First-principles data

At the PET-OMAD-S (machine-learned potential) level, AuAs [Cmcm] (on the lattice of AuSb) (remark: doubtful: it relaxed to a cell whose proportions differ from the given one's by over 8%) shows a lowest optical phonon at the zone centre (negative if imaginary) of 35.18 cm⁻¹. At the r²SCAN level, Sr4Zn3HgAs4 [P1] shows a lowest optical phonon at the zone centre (negative if imaginary) of 40.75 cm⁻¹. According to r2SCAN+D3(BJ), GeSnS2Te2 [P3m1] has a lowest optical phonon at the zone centre (negative if imaginary) of 21.16 cm⁻¹. According to CHGNet 0.3.0+D3(BJ) (machine-learned potential), CdZnSeTe [I212121] has a lowest optical phonon at the zone centre (negative if imaginary) of 26.02 cm⁻¹. According to HSE06, Co3PtN [Pm-3m] has a lowest optical phonon at the zone centre (negative if imaginary) of 144.0 cm⁻¹. According to PBEsol, SrAuBi [No. 187] has a lowest optical phonon at the zone centre (negative if imaginary) of -31.82 cm⁻¹. At the PBEsol level, KAgZn3O4 [No. 8] ((010)-plane biaxial strain: +0.8%) shows a lowest optical phonon at the zone centre (negative if imaginary) of -74.96 cm⁻¹. According to MACE-MPA-0 (machine-learned potential), Ag4Cl3Br [No. 121] has a lowest optical phonon at the zone centre (negative if imaginary) of 28.67 cm⁻¹. At the rVV10 level, GeAs2Te4 [No. 166] (uniaxial ε_[1-100] = -3.6%, ε_⊥ = 0) shows a lowest optical phonon at the zone centre (negative if imaginary) of -69.67 cm⁻¹. According to PET-MAD-S 1.6+D3(BJ) (machine-learned potential), Cu2TeF6 [No. 148] has a lowest optical phonon at the zone centre (negative if imaginary) of -75.37 cm⁻¹. According to rev-vdW-DF2, Rb2LiIrBr6 [No. 164] has a lowest optical phonon at the zone centre (negative if imaginary) of 27.38 cm⁻¹. At the rVV10 level, 1T-VTe2 ((0001)-plane biaxial strain: -4.5%) shows a lowest optical phonon at the zone centre (negative if imaginary) of 97.37 cm⁻¹. According to PBEsol, LaAuAs [No. 194] (at the lattice parameters of LaPdAs) (remark: doubtful) has a lowest optical phonon at the zone centre (negative if imaginary) of 28.77 cm⁻¹. At the PET-OMat-S (machine-learned potential) level, CrSnO2 [No. 194] (under biaxial strain of +1.5% in the (11-20) plane, other dimensions fixed) shows a lowest optical phonon at the zone centre (negative if imaginary) of 40.04 cm⁻¹. At the r²SCAN level, Cs4Mg2SnSi [Amm2] shows a lowest optical phonon at the zone centre (negative if imaginary) of 33.34 cm⁻¹. According to HSE06, Ta2Si [No. 140] ((001)-plane biaxial strain: +3%) has a lowest optical phonon at the zone centre (negative if imaginary) of 109.8 cm⁻¹. According to PBEsol, La2RuZn3 [No. 166] has a lowest optical phonon at the zone centre (negative if imaginary) of 74.54 cm⁻¹, a resistivity from phonons at 300 K (in the basal plane) of 68.03 μΩ cm, a resistivity from phonons at 300 K (along c) of 103.4 μΩ cm, an electron-phonon coupling constant λ of 1.474 and an electrons' mean free path at 300 K of 1.767 nm. At the r²SCAN level, Pb4MgS5 [R-3m] shows a lowest optical phonon at the zone centre (negative if imaginary) of 31.98 cm⁻¹. According to GFN1-xTB (tight binding), SnSi5 [Imm2] has a lowest optical phonon at the zone centre (negative if imaginary) of 74.17 cm⁻¹. At the B3LYP level, MnGa2Se4 [No. 82] ((001)-plane biaxial strain: -1.2%) shows a lowest optical phonon at the zone centre (negative if imaginary) of 76.72 cm⁻¹. At the GAM level, BaTiN2 [No. 129] shows a lowest optical phonon at the zone centre (negative if imaginary) of 79.98 cm⁻¹. At the HISS level, SiGe4C [No. 156] (ε_[1-100] = +2.25%, uniaxial) shows a lowest optical phonon at the zone centre (negative if imaginary) of 73.81 cm⁻¹. At the r²SCAN level, Zn4S3Se [No. 115] shows a lowest optical phonon at the zone centre (negative if imaginary) of 68.36 cm⁻¹, a mean electronic relative permittivity of 5.670, a long-wavelength refractive index (mean over directions) of 2.381 and a birefringence (extraordinary less ordinary index) of -0.004. At the PBEsol level, MnCo3 [No. 166] (remark: doubtful) shows a lowest optical phonon at the zone centre (negative if imaginary) of 126.1 cm⁻¹. At the HSE03+SOC level, MgPtAs [No. 216] shows a lowest optical phonon at the zone centre (negative if imaginary) of 108.5 cm⁻¹. According to r²SCAN, Cu4SSeTe2 [P3m1] has a lowest optical phonon at the zone centre (negative if imaginary) of 34.22 cm⁻¹. At the PBEsol level, In3GaP2As2 [No. 38] shows a lowest optical phonon at the zone centre (negative if imaginary) of 43.88 cm⁻¹. According to r²SCAN, Hf3Ru2Pt [No. 123] (at the lattice parameters of Hf3Ru2Ni) has a lowest optical phonon at the zone centre (negative if imaginary) of 66.99 cm⁻¹. At the HSE12s level, Co2NbSi2 [I4/mmm] (on the lattice of Co2HfSi2) shows a lowest optical phonon at the zone centre (negative if imaginary) of 114.0 cm⁻¹. According to PBEsol, Ge8Si7C [R3m] has a lowest optical phonon at the zone centre (negative if imaginary) of 40.47 cm⁻¹. At the PET-OMAD-S (machine-learned potential) level, Ga4NP3 [No. 160] shows a lowest optical phonon at the zone centre (negative if imaginary) of 60.75 cm⁻¹. According to MACE-MPA-0 (machine-learned potential), CsH2PO3S [No. 8] has a lowest optical phonon at the zone centre (negative if imaginary) of 62.47 cm⁻¹.